When gaseous AlMe2(OMe) (name: methoxodimethylaluminium) is calculated with CCSD(T)//ωB97X-D3(BJ) (remark: not checked against measurements), the vertical ionization energy is 9.96 eV and the ionization energy (adiabatic) is 9.11 eV.
We ran DFT-r2SCAN on V_O defect in the interface region of a-ZrO₂ on a-SiO₂ (1.2 Å into the amorphous ZrO2 from interface 1, total charge 0, reaction: the O vacancy + H2 → 2 H on its cations) (remark: one path at one site in one model; the bonds that change differ from those named; the H2 is bound to the site; may include a change elsewhere in the stack; not checked against measurements) and found that its forward activation energy is 0.07 eV, its reverse energy barrier is 1.64 eV and its reaction energy ΔEr (EFS − EIS) is -1.57 eV.
We ran r2SCAN on HSE06 geometries on a Na-for-Hf substitution in monoclinic HfO₂ in P2₁/c, no. 14 (charge -2, spin 1/2, about C1 symmetry, nucleus: Hf with 7 O at 2.04 to 2.26 Å, 4.01 Å from the atom with the most spin) (remark: this charge is never the stable one) and found that its local spin population from Voronoi analysis is 0.007 electrons.
We ran r2SCAN+rVV10//rev-vdW-DF2 on the reaction RuO(cod)* → RuO* + cod* on Ru(0001) (cod: 1,5-cyclooctadiene) (remark: the same calculation in rev-vdW-DF2 missed its lab check; the saddle has no imaginary mode on a rigid slab; DFT didn't follow the whole path) and found that its energy barrier for the surface reaction from the adsorbed initial state is 1.42 eV.
We ran LAK on r2SCAN geometries on an H atom (of a hydroxyl; nearest O at 1.009 and 1.58 Å; its O has Ga at 1.85 Å (which has 4 O), In at 2.40 Å (5 O), In at 2.46 Å (5 O)) at interstitial H (charge -1; as a hydroxyl; nearest metals Ga at 2.4 Å, Zn at 2.5 Å, In at 2.5 Å, Zn at 3.0 Å and In at 3.0 Å) in amorphous InGaZnO₄ with a low mass density of 4.75 g cm⁻³ (remark: such values missed their lab check, which had only other elements; a learned potential made the glass; it may ionize in a larger cell; metals trap two of the electrons, and in HSE06 such forms are almost never as stable as charge +1) and found that its C_Q (e²qQ/h) of ²H is 0.167 MHz and its EFG tensor asymmetry is 0.07.
We ran rev-vdW-DF2//r2SCAN+rVV10 on the reaction Ta-O-H* + Hf(NMe2)4 → Ta-O-Hf(NMe2)3* + HNMe2 (next cycle's ligand exchange; following O-H* + TaCl5 → O-TaCl4* + HCl and then O-TaCl4* + H2O → O-TaCl3(OH)* + HCl and then O-TaCl3(OH)* + H2O → O-TaCl2(OH)2* + HCl and then O-TaCl2(OH)2* + H2O → O-TaCl(OH)3* + HCl and then O-TaCl(OH)3* + H2O → O-Ta(OH)4* + HCl; the grafted Ta is bonded to one O and one OH of the surface) on α-cristobalite SiO2(101) with 4.9 single silanols per nm² (1.63 nm² cell) (remark: not checked against measurements) and found that its energy of reaction between isolated reactants and isolated products is -1.54 eV, its product-complex energy relative to the separated reactants (products adsorbed, not yet desorbed) is -2.23 eV and its ΔE_des of the gaseous product is 0.70 eV.
When the gas-phase addition MoO2I2 + HCHO → Mo(HCOO)(OH)I2 is calculated with ωB97M-V//ωB97X-D3(BJ) (remark: not checked against measurements), the heat of reaction ΔH at 298 K is -74.3 kJ/mol, the Gibbs free energy of the products relative to the reactants at 100 °C and 1 bar is -20.1 kJ/mol, the Gibbs free energy of the products relative to the reactants at 200 °C and 1 bar is -5.2 kJ/mol, the Gibbs free energy of the products relative to the reactants at 300 °C and 1 bar is 9.6 kJ/mol and the Gibbs free energy of the products relative to the reactants at 400 °C and 1 bar is 24.2 kJ/mol.
We ran ωB97M-V//ωB97X-D3(BJ) on the gas-phase dissociation ZrF(NMe2)⁻ → ZrF + NMe2⁻ (remark: not checked against measurements; a ground state's spin is unsure) and found that its dissociation energy D_0 is 3.97 eV.